crystal; symmetry; system; theory; remark; result; lab value
AlVO4; Cmcm; (110) surface, 4.5 Å film; WC; -; electron affinity 6.3 eV; -
chalcopyrite ZnGeAs2; -; Se_Ge center, 1 in 8; HSE06; doubtful: it includes the strain energy of another functional's geometry; substitution energy 2.3 eV; -
orthorhombic CaMg2Rh; Pnma; neutral V_Ca center, 32-atom cell, from the pure elements; r2SCAN+SOC; doubtful: it includes the strain energy of another functional's geometry; formation energy 2.2 eV; -
hexagonal FeAl6Ge2(10-10); P-62m; 11.7 Å film; PBEsol; -; density of states within about 0.2 eV of the Fermi level 0.272 states/eV per atom; -
chalcopyrite ZnSnN2(110); I-42d; 8.4 Å film; HSE06; -; electron affinity 4.6 eV; -
trigonal CrAlF6; P-31c; -; optB88-vdW; -; largest spin moment on one atom 2.725 μB; -
cubic TiIrCuAl(110); F-43m; 4.3 Å film; HSE06; doubtful: it includes the strain energy of another functional's geometry; surface energy 2.0 J/m²; -
monoclinic ordered FrBr0.4I0.6(110); C2/m; 20.3 Å film; r2SCAN+rVV10; -; ionization energy 5.3 eV; -
hexagonal ZnTiO3; -; -; HSE06; -; "theoretical widest gap near the Fermi level 4.755 eV; theoretical gap between filled and empty levels 4.755 eV"; band gap = 3.1 eV
BaCu2Al; P63/mmc; (10-10) surface, 3.7 Å film; HSE06; doubtful: it includes the strain energy of another functional's geometry; surface energy 1.0 J/m²; -
Y4Fe4InGa; C2/m; -; HSE06; -; theoretical band gap 0.0 eV; -
tetragonal Ba4AgZn; P4/mmm; -; HSE06; -; "elastic constant C33 26.20 GPa; elastic constant C44 7.91 GPa; Poisson's ratio (Hill average) 0.230"; -
orthorhombic Ti2O3; Immm; -; r2SCAN; -; "lattice constant a 2.960 Å; lattice constant b 3.949 Å; lattice constant c 8.985 Å"; -
tetragonal HfTiCu3; P4/nmm; -; HSE06; -; density of states within about 0.2 eV of the Fermi level 0.385 states/eV per atom; -
monoclinic ordered PbSnSTe0.5Se0.5; C2/m; -; r2SCAN; doubtful: the cell and its end members may not have kept one structure; energy of mixing from PbSnSSe and PbSnSTe in the R-3m structure 7.248 meV/atom; -
monoclinic SiTeI; C2/m; Se_Te center, 8.33% Se; r2SCAN+D3(BJ); doubtful: the k-mesh, or the interpolation on it, may be too coarse; "lattice constant a 15.09 Å; lattice constant b 3.886 Å; lattice constant c 7.979 Å; change in volume per atom -0.559 %"; -
triclinic AgSe2O5; P-1; neutral V_O center (site 5 of 5), 32-atom cell, from the pure elements; r2SCAN+D3(BJ); doubtful: it includes the strain energy of another functional's geometry; formation energy 1.6 eV; -
tetragonal ordered Cs0.5Rb0.5H; P4/mmm; Ba_Cs center, 1 in 8; r2SCAN; -; substitution energy 0.9 eV; -
Mg4LaY; F-43m; Li substituting for Mg, 1 in 32; r2SCAN+SOC; -; density of states within about 0.4 eV of the Fermi level 0.922 states/eV per atom; -
orthorhombic TaMoO4(100); Cmmm; 6.9 Å film; r2SCAN; -; surface energy 1.0 J/m²; -
rhombohedral ordered Cd0.4Zn0.6S0.2Te0.8(11-20); R3m; 6.5 Å film; HISS; -; theoretical smallest direct gap 2.838 eV; -
monoclinic CsNaZnS2; C2/c; -; HSE06; -; "lattice constant a 7.852 Å; lattice constant b 12.22 Å; lattice constant c 6.447 Å; density 3.549 g/cm³; mean distance to the nearest neighbour 2.678 Å; β of the conventional cell 120.3 °"; -
rhombohedral Na2ScO6I(11-20); R-3; 8.2 Å film; r2SCAN+D3(BJ); -; electron affinity 5.3 eV; -
SrPd5Bi2; -; thin film exposing the (001) face, about 12 Å thick (on the ordered crystal's own axes), with Sb for the outermost Bi; SCAN+rVV10; -; work function 4.8 eV; -